Calculated properties

[r2SCAN] trigonal As₆Ga₂InSb₃ (P3m1): enthalpy of formation = -0.1 eV atom⁻¹
[PBEsol] monoclinic Cu₄SnTe₆Zr (Cm): enthalpy of formation = -0.2 eV atom⁻¹
[r2SCAN] hexagonal Co₃Ru (P-6m2) (remark: doubtful: it includes the strain energy of another functional's geometry): enthalpy of formation = 0.2 eV atom⁻¹
[HSE06] monoclinic BaO₅Sn₂ (C2/m) (remark: doubtful: it includes the strain energy of another functional's geometry): enthalpy of formation = -2.0 eV atom⁻¹
[MS2] orthorhombic Hf₂NiSi₄Ta (Pmm2) (remark: doubtful: it includes the strain energy of another functional's geometry): enthalpy of formation = -0.2 eV atom⁻¹
[LDA] tetragonal BiCuSb (I4mm) (remark: doubtful: it includes the strain energy of another functional's geometry): enthalpy of formation = 0.2 eV atom⁻¹
[HSE06] orthorhombic Ge₃Ru₄Ti (Pmmm) (remark: doubtful: it includes the strain energy of another functional's geometry): enthalpy of formation = -0.6 eV atom⁻¹
[optB88-vdW] orthorhombic Cu₂HgO₄Si (Pmn2₁): enthalpy of formation = -1.4 eV atom⁻¹
[AM05] hexagonal AlCoMg₂ (P6₃/mmc): enthalpy of formation = 0.0 eV atom⁻¹
[PBEsol] monoclinic K₂NbO₆Ta (Cm): enthalpy of formation = -2.7 eV atom⁻¹
[HSE06+D3(BJ)] triclinic C₁₂H₁₀AgN₁₂ (P-1) (remark: doubtful: it includes the strain energy of another functional's geometry): enthalpy of formation = 0.1 eV atom⁻¹
[optB86b-vdW] TaW2Mo8 (C2/m) (remark: doubtful: it includes the strain energy of another functional's geometry): enthalpy of formation = -0.1 eV atom⁻¹
[r2SCAN] cubic Ag₃Co (Pm-3m): enthalpy of formation = 0.3 eV atom⁻¹
[r2SCAN+rVV10] Ti2SnSe6 (C2/m): enthalpy of formation = -1.0 eV atom⁻¹
[HSE06] BeCd2SSe2 (Imm2): enthalpy of formation = -0.7 eV atom⁻¹
[TM] V2RhPt (Cmmm): enthalpy of formation = -0.5 eV atom⁻¹
[PBEsol] trigonal Ag₄Cu₃Ni₂Sn₃ (P3m1): enthalpy of formation = 0.1 eV atom⁻¹
[PBEsol] orthorhombic Al₂CdPd₃Y₃ (Amm2): enthalpy of formation = -0.8 eV atom⁻¹
[HSE06] triclinic Bi₄MgO₈ (P-1): enthalpy of formation = -1.3 eV atom⁻¹
[r2SCAN] monoclinic AlCo₆Ga₂ (C2/m): enthalpy of formation = -0.1 eV atom⁻¹
[RPA@r2SCAN] hexagonal Au₃Nb₄ (P6/mmm): enthalpy of formation = 0.1 eV atom⁻¹
[HSE06] monoclinic SSbSc₄SeTe (P2/m) (remark: doubtful: it includes the strain energy of another functional's geometry): enthalpy of formation = -1.5 eV atom⁻¹
[rev-vdW-DF2] Mo4SSe6Te (Cm): enthalpy of formation = -0.7 eV atom⁻¹
[PET-OMat-S (machine-learned potential)] monoclinic FeRu₂ (P2₁/m): enthalpy of formation = 0.1 eV atom⁻¹
[LAK] Ca6SnSiO2 (P4/mmm) (remark: doubtful: it includes the strain energy of another functional's geometry): enthalpy of formation = -1.7 eV atom⁻¹
[PET-OMAD-S (machine-learned potential)] rhombohedral Pb₂S₃SeSn₂ (R-3m): enthalpy of formation = -0.5 eV atom⁻¹
[LDA] Ag2HfSO6 (R3) (remark: doubtful: it includes the strain energy of another functional's geometry): enthalpy of formation = -1.5 eV atom⁻¹
[optPBE-vdW] orthorhombic S₄SnZr (Imm2): enthalpy of formation = -1.1 eV atom⁻¹
[PBEsol] hexagonal CuGa₂Hf₆ (P-62m): enthalpy of formation = -0.3 eV atom⁻¹
[MACE-MPA-0 (machine-learned potential)] orthorhombic Co₂Hf₃Pd₂Si₅ (Pmm2): enthalpy of formation = -0.6 eV atom⁻¹
[PBEsol] monoclinic InYZn (C2/m): enthalpy of formation = -0.5 eV atom⁻¹
[LAK] orthorhombic Rh₅Zr (Cmmm) (remark: doubtful: it includes the strain energy of another functional's geometry): enthalpy of formation = -0.4 eV atom⁻¹